| compound | symmetry | case | functional | remark | EA [eV] |
|---|---|---|---|---|---|
| SnI2O6F2 | - | P substituting for O (site 1 of 3) in a sheet, 1 in 18 | HSE06 | doubtful | 4.48 |
| clinopyroxene CoGe2O6Sr(001) surface | - | 10.5 Å thin film | r2SCAN | - | 2.89 |
| Al2AsBP2(11-20) surface | P3m1, #156 | 7.4 Å thin film | TPSS | - | 4.36 |
| MgSe4TeZn4(010) surface | Imm2, #44 | 4.1 Å thin film | HSE12 | - | 2.94 |
| Sc2Se (scandium selenide) | Pnma, #62 | (100) surface, 3.6 Å thin film | HSE12 | doubtful | 3.16 |
| Cd2SiO4 (cadmium orthosilicate) | Fddd, #70 | (001) surface, 14.8 Å thin film | r2SCAN | - | 5.11 |
| TlCdBr3 (thallium cadmium bromide) | Pnma, #62 | (001) surface, 7.6 Å thin film | WC | - | 3.13 |
| NiO2 (nickel(IV) oxide) | - | F-for-O substitution (FO) in a sheet, substitution level 1/24 | r²SCAN+rVV10 | doubtful | 7.26 |
| ordered Ge0.5Si0.5O2(001) surface | P-42_1m, #113 | 16.8 Å thin film | LDA | - | 5.57 |
| Sr2Pb intermetallic | Pnma, #62 | (001) surface, 10.1 Å thin film | LDA | - | 1.72 |
| CsLiPbSe2 | C2/m | (100) surface, 7.6 Å film | HSE06 | - | 2.26 |
| NaMoO3F | P21/m | (010) surface, 3.7 Å film | MS2 | - | 4.18 |